{"formula": "amorphous phase of InGaZnO4 (270 K/ps quench)", "case": "In atom (neighbours O at 2.09, 2.16, 2.21, 2.24 and 2.25 Å; H at 1.97 Å; nearest metal In at 3.19 Å; 1.97 Å from the defect) at an O vacancy holding one H (charge 0; as H on metal; the missing O was bonded to 2 In and 1 Ga; nearest metals In at 2.0 Å, Zn at 2.2 Å, Zn at 2.6 Å, Zn at 2.7 Å and Ga at 2.9 Å)", "xc": "HSE06 on r2SCAN geometries", "remark": "not checked against measurements; a learned potential made the glass; it may ionize in a larger cell; this method's Ga and In couplings were 30 to 70% too small in two measured radicals; the isotropic part lacks core polarization", "¹¹⁵In Fermi contact hyperfine coupling [MHz]": 30.6, "principal value of A(¹¹⁵In) with the smallest magnitude [MHz]": 25.0, "intermediate-magnitude principal value of the ¹¹⁵In hyperfine tensor [MHz]": 25.9, "largest-magnitude principal value of the ¹¹⁵In hyperfine tensor [MHz]": 41.0}